* InOPr₃ [Pm3̄m, cubic], (111) face, Pr₃In-terminated, with O beneath: DFT-r2SCAN workfunction 3.13 eV
* ferroelectric orthorhombic hafnium(IV) oxide, titanium on the hafnium site adjacent to scandium on the hafnium site: DFT-HSE06 net magnetic moment of the defect with charge 0 1 Bohr magnetons, net magnetic moment of the defect with charge -1 0 Bohr magnetons, net magnetic moment of the defect with charge -2 1 Bohr magnetons, net magnetic moment of the defect with charge -3 2 Bohr magnetons
* HgZnSe2 [I-42d], Se on Hg's site, in the growth that favours it most: r²SCAN+rVV10 with HSE06 band edges (remark: further charges may be stable) defect formation energy at mid-gap 1.38 eV
* Ir₃Si₅ [P2₁/c, monoclinic], (010) face, Si-terminated, with half a plane of Ir₂Si₂ and 2 Ir beneath: DFT-r2SCAN surface relaxation Δz of the outer Si atoms (relative to the slab center, outward positive) -0.42 angstrom
* ordered Ba₁.₅Sr₁.₅SbN [P6₃/mmc, hexagonal], oxygen on the antimony site, 2a site at x = 0, y = 0, z = 0, growth conditions giving the lowest defect formation energy: r²SCAN+rVV10 with HSE06 band edges E_form at the VBM (q = +1) 1.42 eV, E_form at the VBM (q = 0) 2.25 eV, E_form at the VBM (q = -1) 3.79 eV
* trilead tetraoxide (Pb₃O₄) [P4₂/mbc, tetragonal]: DFT-r2SCAN calculated minimum direct band gap 1.61 eV, calculated SOC-corrected band gap 1.48 eV; vs experiment: band gap = 2.14 eV (red lead)
* LiNbO3-type ZnSnO3 [R3c], neutral Zn vacancy, Zn-rich: DFT-r2SCAN formation energy before geometry optimization 7.11 eV, net magnetic moment change Δμ 2 Bohr magnetons
* double perovskite NiO₆Sr₂Te [C2/m, monoclinic], neutral tellurium monovacancy, at the Te-rich extreme: r²SCAN+U formation energy before geometry optimization 13.33 eV, net magnetic moment change Δμ 0.0 Bohr magnetons
* tantalum nickel sulfide (Ta₂NiS₅) [Cmcm, orthorhombic], (021) face, S-terminated, with S, Ta, Ni and S beneath: r²SCAN+rVV10 directionally averaged tensile surface stress 0.4 N/m
* AgCu₂PS₄ [I4̄2m, tetragonal], (112) face, S-terminated, with AgCu₂P beneath and, on the other side, terminated by 2 S, with S beneath: DFT-r2SCAN γ_avg 0.37 J/m2, mean tensile surface stress τ (in-plane average) 0.2 N/m
* NaZnP [P4/nmm], P on Zn's site, in the growth that favours it most: r²SCAN with HSE06 band edges (remark: further charges may be stable) E_form at the VBM (q = +3) 1.33 eV, E_form at the VBM (q = +2) 1.64 eV, E_form at the VBM (q = +1) 2.03 eV, E_form at the VBM (q = 0) 2.91 eV, E_form at the VBM (q = -1) 3.05 eV, E_form at the VBM (q = -2) 4.49 eV
* Hf4CuP [P4/mcc], (001) surface, ending in half a plane of CuP over 4 Hf: DFT-r2SCAN directionally averaged tensile surface stress 1.5 N/m
* vanadium(IV) sulfide (VS₂) [Fmm2, orthorhombic]: DFT-HSE06 calculated monolayer band gap 0.91 eV
* BCo₂Nb [P2₁/c, monoclinic], (001) face, Nb-terminated, with B beneath: DFT-r2SCAN E_surf 3.46 J/m2
* Y2Ru2O7 [Fd-3m], (100) surface, ending in half a plane of Y2Ru2 over O, from the bulk band edges: DFT-HSE06 electron affinity χ 2.85 eV
* chromium diselenide (CrSe₂) [R3m, rhombohedral]: r²SCAN+rVV10 exfoliation energy per unit area 21.3 meV/Å^2, per-atom exfoliation energy 67 meV per atom, monolayer ionization energy 5.95 eV, monolayer EA 5.43 eV
* AsFMnSr [P4/nmm, tetragonal], (114) face, As-terminated, with Sr beneath: DFT-r2SCAN directionally averaged tensile surface stress 0.7 N/m
* F₆Ge₂Mn [P2₁/c, monoclinic], (011) face, terminated by half a plane of F, with Ge, half a plane of F and GeF beneath: r²SCAN+U surface relaxation Δz of the outer F atoms (relative to the slab center, outward positive) -0.52 angstrom
* BiTaO4 [Pnna]: r²SCAN with HSE06 band edges Fermi-level limit for hole doping measured upward from the top of the valence band 1.31 eV, depth of the n-type pinning level below EC 0.99 eV
* alpha-silver antimony disulfide [C2/c, monoclinic], (102) face, S-terminated, with S and Ag₂Sb₂ beneath, from the bulk band edges: DFT-r2SCAN electron affinity χ 4.09 eV
* O₅PSnV [P1̄, triclinic], (010) face, terminated by half a plane of O, with V beneath: r²SCAN+U E − E_VBM of occupied surface states 0.17 eV, directionally averaged tensile surface stress -0.1 N/m
* CsCl-type CaPd [Pm3̄m, cubic], (111) face, terminated by half a plane of Pd, with Ca beneath: DFT-r2SCAN surface relaxation Δz of the outer Pd atoms (relative to the slab center, outward positive) -0.54 angstrom
* Cu₄HfTe₄ [I4̄2m, tetragonal], (112) face, Hf-terminated, with Te beneath, from the bulk band edges: r²SCAN+rVV10 valence band maximum below the vacuum level 3.83 eV
* AgCuAl2Te4 [I-4], Te vacancy, in the growth that favours it most: r²SCAN+rVV10 with HSE06 band edges defect formation energy at mid-gap 2.14 eV